DFT results

compound  symmetry  theory  calculated band gap [eV]  lab value
AgInTe2  P-4m2  G0W0 with spin-orbit coupling  0.5  AgInTe2 (I-42d): band gap 1.0 eV (bulk)
sodium zinc oxide (Na<sub>2</sub>Zn<sub>2</sub>O<sub>3</sub>)  P4<sub>3</sub>2<sub>1</sub>2  HSE  2.9  -
mercury beryllium selenide (Hg<sub>3</sub>BeSe<sub>4</sub>)  I-42m  r2SCANh  0.8  -
CuNb₅B₂  #140  r²SCAN  0.0  -